DFT results

formula  symmetry  case  functional  remark  pressure derivative of the migration barrier, dE_m/dP [Å3]  dE_m/dε for in-plane biaxial strain, (111) plane (ε > 0 in tension, min. over orientations) [meV/%]  dE_m/dε for in-plane biaxial strain, (111) plane (ε > 0 in tension, max. over orientations) [meV/%]  lowest (signed) strain coefficient of the migration energy among orientations, under uniaxial tension along [100] [meV/%]  upper limit over orientations of the slope of hopping barrier versus tensile strain, uniaxial loading along [100] [meV/%]
Co  Fm-3m  Co migration by the vacancy mechanism, path: a nearest-neighbour hop  GGA-PBEsol  the same calculation in RPBE missed its lab check  1.4  -41  -19  -78  31